First-principles data

Calculations on Co2TmB2C [#139] with DFT (r2SCAN) yield an Im ε_inter at ħω = 3 eV of 11 and an Im ε_inter at ħω = 5 eV of 5.7.
With DFT (r2SCAN), we obtain for Ca3In12Sn [P4/mmm] an Im ε_inter at ħω = 0.5 eV of 191, an Im ε_inter at ħω = 0.75 eV of 121, an Im ε_inter at ħω = 1 eV of 80, an Im ε_inter at ħω = 1.25 eV of 51, an Im ε_inter at ħω = 1.5 eV of 33 and an Im ε_inter at ħω = 2 eV of 14.